Computed values

| Formula | System | Theory | Remark | Segregation energy from a substitutional site in bulk Mo (negative if bound) [eV] |
|---|---|---|---|---|
| Re solute atom in the [001]-tilt Σ5 (210) symmetric grain boundary of bcc Mo | substituting for Mo on the boundary plane, one solute atom per 0.89 nm² | DFT (r2SCAN) | this method missed its lab check | -0.27 |